We ran r²SCAN+rVV10 on BaZn3Sb3 (space group P63/m) and found that its average net Bader charge per Ba atom is 1.30 e, its average net Bader charge per Zn atom is 0.22 e and its average net Bader charge per Sb atom is -0.65 e.

We ran DFT-r2SCAN on Ba3Ag3Zn (space group C2/m) and found that its average net Bader charge per Ba atom is 1.14 e, its average net Bader charge per Ag atom is -1.00 e and its average net Bader charge per Zn atom is -0.40 e.

We ran DFT-r2SCAN on hexagonal AgCeGe (space group #186) and found that its average net Bader charge per Ce atom is 1.51 e, its average net Bader charge per Ag atom is -0.56 e and its average net Bader charge per Ge atom is -0.95 e.

When triclinic CdF8HgNa2 (space group #2) is calculated with DFT-r2SCAN, the average net Bader charge per Na atom is 0.91 e, the average net Bader charge per Hg atom is 1.68 e, the average net Bader charge per Cd atom is 1.63 e and the average net Bader charge per F atom is -0.64 e.